- VClBr3 in Pmn21, at 0.5 GPa: r2SCAN+D3(BJ) spin polarisation near the Fermi level 100 %
- Nb3TaCo4 in P4/mmm, No. 123: DFT (PBEsol) (remark: doubtful) spin polarisation near the Fermi level 4.49 %
- Ag2VCl5Br in I4mm, No. 107: DFT (r2SCAN) spin polarisation near the Fermi level 82.99 %, largest spin moment on one atom 1.416 μB
- CrMg6 in Fm-3m, No. 225: DFT (PBEsol) (remark: not the ground state; doubtful) spin polarisation near the Fermi level -41.95 %